Computed values

Calculations on B19 PtTi (under uniaxial strain of +4.5% in the [001] direction) with DFT-HSE06 yield an average DOS within approximately ±0.2 eV of the Fermi level of 0.700 states/eV per atom, a mean carrier speed at the Fermi energy of 4.245 10⁵ m/s, an E(ε) − E(0) of 24.54 meV atom⁻¹ and a uniaxial tensile stress (negative in compression) of 10.68 GPa.

Calculations on L12 titanium trialuminide (space group Pm-3m) with optB86b-vdW yield an average DOS within approximately ±0.2 eV of the Fermi level of 0.596 states/eV per atom and a mean carrier speed at the Fermi energy of 5.110 10⁵ m/s.

With DFT-HSE06, we obtain for TiSi (space group P4/mmm) (remark: doubtful) an average DOS within approximately ±0.2 eV of the Fermi level of 0.358 states/eV per atom.

Calculations on PdAl (space group P213) (+0.75% shear strain between [110] and [001]) with DFT-PBEsol yield an average DOS within approximately ±0.2 eV of the Fermi level of 0.265 states/eV per atom, an E(ε) − E(0) of 0.179 meV atom⁻¹ and a shear stress component of 0.543 GPa.

Calculations on CaAg2InS4 (space group I-42m) with PBEsol+SOC yield an average DOS within approximately ±0.2 eV of the Fermi level of 0.166 states/eV per atom.

Calculations on GaMoNbSc (space group P4mm) with r²SCAN-L yield an average DOS within approximately ±0.2 eV of the Fermi level of 0.715 states/eV per atom and a mean carrier speed at the Fermi energy of 3.084 10⁵ m/s.

With r²SCAN-L, we obtain for Ti5NbRh2 (space group P-4m2) an average DOS within approximately ±0.2 eV of the Fermi level of 1.317 states/eV per atom.

Calculations on Ge<sub>3</sub>S<sub>2</sub>SeTe<sub>3</sub> (space group R3) (lattice fixed to that of Hf<sub>3</sub>S<sub>2</sub>SeTe<sub>3</sub>) with mBEEF yield an average DOS within approximately ±0.2 eV of the Fermi level of 0.588 states/eV per atom.

Calculations on CuGe<sub>2</sub>P<sub>3</sub> (space group Imm2) with vdW-DF2 yield an average DOS within approximately ±0.2 eV of the Fermi level of 0.111 states/eV per atom.

Calculations on Cu<sub>4</sub>Pd (space group I4/m) (under uniaxial strain of +2.25% in the [001] direction) with DFT-PBEsol yield an average DOS within approximately ±0.2 eV of the Fermi level of 0.325 states/eV per atom, an E(ε) − E(0) of 1.588 meV atom⁻¹ and a uniaxial tensile stress (negative in compression) of 1.966 GPa.

Calculations on LaPdGaN (space group P4/nmm) with r²SCAN+SOC yield an average DOS within approximately ±0.2 eV of the Fermi level of 0.310 states/eV per atom.

With r²SCAN+SOC, we obtain for C<sub>2</sub>SnV<sub>4</sub>Zn (space group P-6m2) an average DOS within approximately ±0.2 eV of the Fermi level of 0.660 states/eV per atom.